Computed values

With PBE+D3(BJ), we obtain for a 2D sheet of BiSbSe₃ in #160 (3 monolayers) a cleavage energy of 0.42 J m⁻².
With LDA, we obtain for a 2D sheet of GeAsSe in #52 (layer number N = 1) a cleavage energy of 0.26 J m⁻².
Calculations on a 2D sheet of Bi₃SbS₂TeSe₃ in #8 (2 monolayers) with r²SCAN+D3(BJ) yield a cleavage energy of 0.34 J m⁻².
Calculations on a sheet of HfZrS2Se2 in Cm (1 layer) with optB88-vdW yield a cleavage energy of 0.37 J m⁻².
Calculations on a 2D sheet of ordered CuS₀.₅Te₀.₅ in #99 (3 monolayers) with PBE+D3(BJ) yield a cleavage energy of 0.86 J m⁻².
With PBE+D3(BJ), we obtain for a 2D sheet of ordered Sn₀.₅Ge₀.₅S₂ in #10 (2 monolayers) a cleavage energy of 0.34 J m⁻².
Calculations on a sheet of InTe in P63/mmc (1 layer) with PBE+D3(BJ) yield a cleavage energy of 0.30 J m⁻².
With rev-vdW-DF2, we obtain for a 2D sheet of ordered GeS₀.₅Se₀.₂₅Te₀.₂₅ in #6 (layer number N = 1) a cleavage energy of 0.49 J m⁻².
Calculations on a sheet of WSeTe in P63mc (2 layers) with PET-OMAD-S+D3(BJ) (machine-learned potential) yield a cleavage energy of 1.06 J m⁻².
With LDA, we obtain for a sheet of WS2 in P63/mmc (3 layers) a cleavage energy of 0.20 J m⁻².
With PET-OMat-S+D3(BJ) (machine-learned potential), we obtain for a 2D sheet of ordered MoTe₀.₅S₁.₅ in #8 (2 monolayers) a cleavage energy of 0.55 J m⁻².
With PBE+D3(BJ), we obtain for a 2D sheet of 1T'-molybdenum(IV) telluride (layer number N = 1) a cleavage energy of 0.58 J m⁻².
Calculations on a 2D sheet of Sn₃S₅Se in #146 (2 monolayers) with PET-OMat-S+D3(BJ) (machine-learned potential) yield a cleavage energy of 0.34 J m⁻².
Calculations on a sheet of MoSTe in P-3m1 (4 layers) with PET-MAD-S 1.6+D3(BJ) (machine-learned potential) yield a cleavage energy of 0.48 J m⁻².
Calculations on a sheet of 1T-HfS2 in P-3m1 (2 layers) with r²SCAN+D3(BJ) yield a cleavage energy of 0.35 J m⁻².
Calculations on a 2D sheet of NiClBr in #160 (layer number N = 1) with PBE+D3(BJ) yield a cleavage energy of 0.25 J m⁻².